Simulation summary

formula & symmetry & case & method & remark & total magnetic moment per atom [μB/atom] \\
\hline
USb2 & P4/nmm, no. 129 & +1% uniaxial strain parallel to [110] & HSE06 hybrid DFT & - & 0.0 \\
Ni2VTaO6 & R3, no. 146 & - & OFR2 & - & 0.2 \\
Rh3Pt2Ni & P3m1 & - & optB86b-vdW & not the ground state & 0.3 \\
IrCoAl2 & P4/mmm, no. 123 & (001) plane strained biaxially by +3% & MS1 & - & 0.1 \\
NpNi2Pb2 & I4/mmm, no. 139 & - & r2SCAN meta-GGA & - & 0.0 \\
Cd3MnTe4 & R3m, no. 160 & ferromagnetic & r2SCAN meta-GGA & - & 0.6 \\
SmMgPO & R-3m, no. 166 & - & r2SCAN meta-GGA & - & 1.3 \\
SnVMoS6 & P3m1, no. 156 & at 4 gigapascals & rev-vdW-DF2 & - & 0.1 \\
Gd2WO6 & I-42m, no. 121 & - & GGA-PBEsol & - & 1.6 \\
V2FePt5 & Cmmm, no. 65 & - & r2SCAN meta-GGA & doubtful & 0.1 \\
Ni2MnFe & P4/mmm & - & GGA-PBEsol & - & 1.3 \\
NpCuTe2 & P21/c, no. 14 & - & LDA+SOC & - & 0.9 \\
NbCu3 & Pm-3m, no. 221 & - & GGA-PBEsol & doubtful & 0.2 \\
rhombohedral Cr2Se3 & R-3 & -3% biaxial strain in the (0001) plane & optB86b-vdW & - & 1.2 \\
TaNiCo2 & P4/mmm & - & DFT-LDA & - & 0.1 \\
YCrFeCoC & Pmmm, no. 47 & (001) plane strained biaxially by -3% & DFT-LDA & - & 0.2 \\
IrCu & Pm-3m, no. 221 & - & HSE06 hybrid DFT & - & 0.6 \\
CsFe2Sb2 & I4/mmm, no. 139 & - & optB88-vdW & - & 0.7 \\
Mg4MnCd3S4Te4 & Cm, no. 8 & - & GGA-PBEsol & - & 0.3 \\
KAgRuCl6 & P312, no. 149 & - & HLE17 & - & 0.2 \\
URhSn5 & P4/mmm, no. 123 & - & PBEsol+SOC & - & 0.3 \\
TiTe2 & Pa-3, no. 205 & - & HSE03 & - & 0.7 \\
Fe4STe3 & P4mm, no. 99 & (001) plane strained biaxially by +4.5% & DFT-LDA & - & 0.6 \\
U3O8 & Cmmm, no. 65 & Cmmm starting structure & PBEsol+U+SOC & doubtful: the cells may be in different spin or electronic states, so their differences needn't come from the stated change & 0.1 \\